Task: estimate the r²SCAN result for Au substituting for Cu in RaCuB2O5 [C2] (1 in 6) (remark: doubtful).
Answer: cell spin magnetic moment 6 Bohr magnetons